According to transition-state theory with Eckart tunneling on PW6B95-D3(BJ)//ωB97X-D3(BJ), the gas-phase abstraction Ru(CH3)Cp(CO)2 + O → Ru(CH2)Cp(CO)2 + OH (remark: not checked against measurements; one step's saddle wasn't found in DFT) has a log₁₀ of the rate coefficient in cm³ molecule⁻¹ s⁻¹ at 100 °C in the high-pressure limit of -10.2, a log₁₀ of the rate coefficient in cm³ molecule⁻¹ s⁻¹ at 200 °C in the high-pressure limit of -10.6, a log₁₀ of the rate coefficient in cm³ molecule⁻¹ s⁻¹ at 300 °C in the high-pressure limit of -10.8 and a log₁₀ of the rate coefficient in cm³ molecule⁻¹ s⁻¹ at 400 °C in the high-pressure limit of -11.0.
According to transition-state theory with Eckart tunneling on ωB97M-V//ωB97X-D3(BJ), the addition MoO2Cl2(g) + HCOOH(g) → MoO(HCOO)(OH)Cl2(g) (remark: not checked against measurements; may be far slower at low pressure) has a log₁₀ of the rate coefficient in cm³ molecule⁻¹ s⁻¹ at 100 °C in the high-pressure limit of -17.4, a log₁₀ of the rate coefficient in cm³ molecule⁻¹ s⁻¹ at 200 °C in the high-pressure limit of -16.9, a log₁₀ of the rate coefficient in cm³ molecule⁻¹ s⁻¹ at 300 °C in the high-pressure limit of -16.6 and a log₁₀ of the rate coefficient in cm³ molecule⁻¹ s⁻¹ at 400 °C in the high-pressure limit of -16.3.
According to transition-state theory with Eckart tunneling on PBE0-D3(BJ)//ωB97X-D3(BJ) (ωB97X-V for some structures), the protonolysis reaction WF6 + CH3C(O)OH → W(CH3C(O)O)F5 + HF in the gas phase (remark: the same calculation in ωB97M-V missed its lab check on rates) has a log₁₀ of the rate coefficient in cm³ molecule⁻¹ s⁻¹ at 100 °C in the high-pressure limit of -21.4, a log₁₀ of the rate coefficient in cm³ molecule⁻¹ s⁻¹ at 200 °C in the high-pressure limit of -20.0, a log₁₀ of the rate coefficient in cm³ molecule⁻¹ s⁻¹ at 300 °C in the high-pressure limit of -19.0 and a log₁₀ of the rate coefficient in cm³ molecule⁻¹ s⁻¹ at 400 °C in the high-pressure limit of -18.2.
At the transition-state theory with Eckart tunneling on ωB97M-V//ωB97X-D3(BJ) level, the ligand redistribution SiH2(CH3)2(g) + AlH3(g) → SiH3CH3(g) + AlH2(CH3)(g) (remark: not checked against measurements) shows a log₁₀ of the rate coefficient in cm³ molecule⁻¹ s⁻¹ at 100 °C in the high-pressure limit of -25.9, a log₁₀ of the rate coefficient in cm³ molecule⁻¹ s⁻¹ at 200 °C in the high-pressure limit of -23.3, a log₁₀ of the rate coefficient in cm³ molecule⁻¹ s⁻¹ at 300 °C in the high-pressure limit of -21.5 and a log₁₀ of the rate coefficient in cm³ molecule⁻¹ s⁻¹ at 400 °C in the high-pressure limit of -20.3.
At the transition-state theory with Eckart tunneling on PBE0-D3(BJ)//ωB97X-D3(BJ) level, the gas-phase formation of SnH2Cl2 and HCl from SnHCl3 and H2 by protonolysis (remark: the same calculation in ωB97M-V missed its lab check on rates) shows a log₁₀ of the rate coefficient in cm³ molecule⁻¹ s⁻¹ at 100 °C in the high-pressure limit of -35.1, a log₁₀ of the rate coefficient in cm³ molecule⁻¹ s⁻¹ at 200 °C in the high-pressure limit of -30.1, a log₁₀ of the rate coefficient in cm³ molecule⁻¹ s⁻¹ at 300 °C in the high-pressure limit of -26.8 and a log₁₀ of the rate coefficient in cm³ molecule⁻¹ s⁻¹ at 400 °C in the high-pressure limit of -24.5.
At the transition-state theory with Eckart tunneling on PBE0-D3(BJ)//ωB97X-D3(BJ) level, the gas-phase formation of Ta(NH2NH)(CH3)3Cl and HCl from Ta(CH3)3Cl2 and N2H4 by protonolysis (remark: the same calculation in ωB97M-V missed its lab check on rates; one step's saddle wasn't found in DFT) shows a log₁₀ of the rate coefficient in cm³ molecule⁻¹ s⁻¹ at 100 °C in the high-pressure limit of -13.8, a log₁₀ of the rate coefficient in cm³ molecule⁻¹ s⁻¹ at 200 °C in the high-pressure limit of -13.8, a log₁₀ of the rate coefficient in cm³ molecule⁻¹ s⁻¹ at 300 °C in the high-pressure limit of -13.9 and a log₁₀ of the rate coefficient in cm³ molecule⁻¹ s⁻¹ at 400 °C in the high-pressure limit of -13.9.
At the transition-state theory with Eckart tunneling on PW6B95-D3(BJ)//ωB97X-D3(BJ) level, the ligand redistribution NbI5(g) + SiH2Cl2(g) → NbHI4(g) + SiHCl2I(g) (remark: not checked against measurements) shows a log₁₀ of the rate coefficient in cm³ molecule⁻¹ s⁻¹ at 100 °C in the high-pressure limit of -22.9, a log₁₀ of the rate coefficient in cm³ molecule⁻¹ s⁻¹ at 200 °C in the high-pressure limit of -21.4, a log₁₀ of the rate coefficient in cm³ molecule⁻¹ s⁻¹ at 300 °C in the high-pressure limit of -20.4 and a log₁₀ of the rate coefficient in cm³ molecule⁻¹ s⁻¹ at 400 °C in the high-pressure limit of -19.6.
At the transition-state theory with Eckart tunneling on PW6B95-D3(BJ)//ωB97X-D3(BJ) level, the gas-phase reaction Ru(C2H5)Cp(CO)2 + Si(NH2)(OSiH3)3 → Ru(NHSi(OSiH3)3)Cp(CO)2 + C2H6 (second reactant: a molecular model of an amino group on oxide; surface modeled: silicon oxynitride) (remark: not checked against measurements) shows a log₁₀ of the rate coefficient in cm³ molecule⁻¹ s⁻¹ at 100 °C in the high-pressure limit of -45.4, a log₁₀ of the rate coefficient in cm³ molecule⁻¹ s⁻¹ at 200 °C in the high-pressure limit of -39.5, a log₁₀ of the rate coefficient in cm³ molecule⁻¹ s⁻¹ at 300 °C in the high-pressure limit of -35.6 and a log₁₀ of the rate coefficient in cm³ molecule⁻¹ s⁻¹ at 400 °C in the high-pressure limit of -32.9.
According to transition-state theory with Eckart tunneling on PBE0-D3(BJ)//ωB97X-D3(BJ), the gas-phase oxidative addition IrCl(CO)3 + CH3OH → IrH(CH3O)Cl(CO)3 (remark: the same calculation in ωB97M-V missed its lab check on rates; may be far slower at low pressure) has a log₁₀ of the rate coefficient in cm³ molecule⁻¹ s⁻¹ at 100 °C in the high-pressure limit of -37.3, a log₁₀ of the rate coefficient in cm³ molecule⁻¹ s⁻¹ at 200 °C in the high-pressure limit of -32.5, a log₁₀ of the rate coefficient in cm³ molecule⁻¹ s⁻¹ at 300 °C in the high-pressure limit of -29.2 and a log₁₀ of the rate coefficient in cm³ molecule⁻¹ s⁻¹ at 400 °C in the high-pressure limit of -26.9.
According to transition-state theory with Eckart tunneling on ωB97M-V//ωB97X-D3(BJ), the gas-phase reaction Ir(acac)(COD) + CH3OH → IrH(CH3O)(acac)(COD) (acac: acetylacetonate, cod: 1,5-cyclooctadiene) (remark: this method missed its lab check on rates; may be far slower at low pressure) has a log₁₀ of the rate coefficient in cm³ molecule⁻¹ s⁻¹ at 100 °C in the high-pressure limit of -33.2, a log₁₀ of the rate coefficient in cm³ molecule⁻¹ s⁻¹ at 200 °C in the high-pressure limit of -29.4, a log₁₀ of the rate coefficient in cm³ molecule⁻¹ s⁻¹ at 300 °C in the high-pressure limit of -26.8 and a log₁₀ of the rate coefficient in cm³ molecule⁻¹ s⁻¹ at 400 °C in the high-pressure limit of -25.0.
At the transition-state theory with Eckart tunneling on ωB97M-V//ωB97X-D3(BJ) level, the gas-phase protolysis MnCp2 + HCOOH → Mn(HCOO)Cp + CpH (remark: this method missed its lab check on rates; a ground state's spin is unsure) shows a log₁₀ of the rate coefficient in cm³ molecule⁻¹ s⁻¹ at 100 °C in the high-pressure limit of -14.6, a log₁₀ of the rate coefficient in cm³ molecule⁻¹ s⁻¹ at 200 °C in the high-pressure limit of -14.6, a log₁₀ of the rate coefficient in cm³ molecule⁻¹ s⁻¹ at 300 °C in the high-pressure limit of -14.5 and a log₁₀ of the rate coefficient in cm³ molecule⁻¹ s⁻¹ at 400 °C in the high-pressure limit of -14.5.
According to transition-state theory with Eckart tunneling on ωB97M-V//ωB97X-D3(BJ), the gas-phase oxidative addition CuCp + SiH2Cl2 → Cu(SiH2Cl)CpCl (remark: this method missed its lab check on rates; overstated, as the saddle lies below the reactants; may be far slower at low pressure) has a log₁₀ of the rate coefficient in cm³ molecule⁻¹ s⁻¹ at 100 °C in the high-pressure limit of -11.0, a log₁₀ of the rate coefficient in cm³ molecule⁻¹ s⁻¹ at 200 °C in the high-pressure limit of -11.8, a log₁₀ of the rate coefficient in cm³ molecule⁻¹ s⁻¹ at 300 °C in the high-pressure limit of -12.2 and a log₁₀ of the rate coefficient in cm³ molecule⁻¹ s⁻¹ at 400 °C in the high-pressure limit of -12.6.
According to transition-state theory with Eckart tunneling on ωB97M-V//ωB97X-D3(BJ), the gas-phase protolysis Ni(CH2CHCH2)Cp + CH3C(O)OH → Ni(CH3C(O)O)Cp + CH3CHCH2 (remark: this method missed its lab check on rates; needs a change of spin, so may be far slower; another path, which needs no crossing of spins, may set the rate) has a log10 of the triplet-channel high-pressure limiting rate coefficient in cm³ molecule⁻¹ s⁻¹ at 100 °C of -17.9, a log10 of the triplet-channel high-pressure limiting rate coefficient in cm³ molecule⁻¹ s⁻¹ at 200 °C of -17.2, a log10 of the triplet-channel high-pressure limiting rate coefficient in cm³ molecule⁻¹ s⁻¹ at 300 °C of -16.6 and a log10 of the triplet-channel high-pressure limiting rate coefficient in cm³ molecule⁻¹ s⁻¹ at 400 °C of -16.1.
According to transition-state theory with Eckart tunneling on CCSD(T)//ωB97X-D3(BJ), the bimolecular gas-phase abstraction step SiCl3 + MoCl4 → SiCl4 + MoCl3 (remark: not checked against measurements; overstated, as the saddle lies below the reactants; its basis overbinds saddles with such heavy atoms, so the barrier is probably too low) has a log₁₀ of the rate coefficient in cm³ molecule⁻¹ s⁻¹ at 100 °C in the high-pressure limit of -14.0, a log₁₀ of the rate coefficient in cm³ molecule⁻¹ s⁻¹ at 200 °C in the high-pressure limit of -14.3, a log₁₀ of the rate coefficient in cm³ molecule⁻¹ s⁻¹ at 300 °C in the high-pressure limit of -14.5 and a log₁₀ of the rate coefficient in cm³ molecule⁻¹ s⁻¹ at 400 °C in the high-pressure limit of -14.6.
According to transition-state theory with Eckart tunneling on PW6B95-D3(BJ)//ωB97X-D3(BJ), the gas-phase formation of Re(CH3O)Cl4 and HCl from ReCl5 and CH3OH by protonolysis (remark: the same calculation in ωB97M-V missed its lab check on rates; strong spin-orbit coupling is left out) has a log₁₀ of the rate coefficient in cm³ molecule⁻¹ s⁻¹ at 100 °C in the high-pressure limit of -15.0, a log₁₀ of the rate coefficient in cm³ molecule⁻¹ s⁻¹ at 200 °C in the high-pressure limit of -14.8, a log₁₀ of the rate coefficient in cm³ molecule⁻¹ s⁻¹ at 300 °C in the high-pressure limit of -14.7 and a log₁₀ of the rate coefficient in cm³ molecule⁻¹ s⁻¹ at 400 °C in the high-pressure limit of -14.5.
According to transition-state theory with Eckart tunneling on r²SCAN-D4//ωB97X-D3(BJ), the ligand redistribution MoO2(CH3)Br(g) + Al(CH3)3(g) → MoO2(CH3)2(g) + Al(CH3)2Br(g) (remark: not checked against measurements; a lower saddle may exist; overstated, as the saddle lies below the reactants) has a log₁₀ of the rate coefficient in cm³ molecule⁻¹ s⁻¹ at 100 °C in the high-pressure limit of -11.5, a log₁₀ of the rate coefficient in cm³ molecule⁻¹ s⁻¹ at 200 °C in the high-pressure limit of -12.5, a log₁₀ of the rate coefficient in cm³ molecule⁻¹ s⁻¹ at 300 °C in the high-pressure limit of -13.1 and a log₁₀ of the rate coefficient in cm³ molecule⁻¹ s⁻¹ at 400 °C in the high-pressure limit of -13.5.